{"compound": "monoclinic HfO2", "space_group": "P21/c", "system": "O-site N, charge +2, at a 3-fold site of O, C1 symmetry, local vibrational mode: the only one, mainly a stretch of O-N", "method": "r2SCAN", "remark": "its lab check passed, but had no case like this", "harmonic ¹⁴N → ¹⁵N isotope shift for the defect N atom [cm⁻¹]": -17.9, "harmonic isotopic shift on replacing ¹⁶O with ¹⁸O at a site 1.41 Å from the defect's N [cm⁻¹]": -23.2}
{"compound": "diamond cubic Si", "space_group": "Fd-3m", "system": "Ge on Si's site next to interstitial C, charge +1, Cs symmetry, local vibrational mode: the highest of 2", "method": "r2SCAN", "¹²C→¹³C isotope shift of the harmonic frequency for the defect's C atom [cm⁻¹]": -25.9, "change in harmonic wavenumber when one silicon-28 atom 1.77 Å from the defect's carbon is replaced by silicon-30 [cm⁻¹]": -4.9}
{"compound": "alpha-quartz SiO2", "space_group": "P3221", "system": "C on Si's site next to F on O's site, charge -1, C1 symmetry, local vibrational mode: the 2nd highest of 3, in a phonon gap", "method": "r2SCAN", "remark": "its lab check passed, but had no case like this", "¹²C→¹³C isotope shift of the harmonic frequency for the defect's C atom [cm⁻¹]": -5.5}
{"compound": "α-Al2O3", "system": "defect pair of O-site C and an interstitial H atom, charge +1, C1 symmetry, local vibrational mode: the 2nd highest of 3, a bend or wag of H across its bond to C", "method": "r2SCAN", "change in harmonic wavenumber upon deuteration at the defect's H site [cm⁻¹]": -318.2, "ν(H)/ν(D) (harmonic, H → D at the defect)": 1.346}
{"compound": "GaN", "system": "defect pair of an interstitial H atom and the N self-interstitial, charge +1, C1 symmetry, local vibrational mode: the 3rd highest of 7, mainly a stretch of N-N", "method": "r2SCAN", "harmonic ¹⁴N → ¹⁵N isotope shift for the defect N atom [cm⁻¹]": -21.4, "harmonic isotopic shift on substituting ¹⁵N for ¹⁴N at a site 1.34 Å from the defect's N [cm⁻¹]": -20.5}
{"compound": "4H-SiC", "space_group": "P63mc", "system": "N on C's site next to N on C's site, 4H polytype, charge 0, Cs symmetry, local vibrational mode: the highest of 2, in a phonon gap", "method": "r2SCAN", "remark": "its lab check passed, but had no case like this", "change in harmonic vibrational wavenumber upon ¹⁵N labeling of both ¹⁴N atoms in the defect [cm⁻¹]": -14.4}
{"compound": "β-Si3N4", "system": "defect pair of a N monovacancy and an interstitial H atom, charge -3, Cs symmetry, local vibrational mode: the highest of 2, mainly a stretch of Si-H", "method": "r2SCAN", "change in harmonic wavenumber upon deuteration at the defect's H site [cm⁻¹]": -499.7, "ν(H)/ν(D) (harmonic, H → D at the defect)": 1.394, "change in harmonic wavenumber when one silicon-28 atom 1.56 Å from the defect's hydrogen is replaced by silicon-30 [cm⁻¹]": -1.3}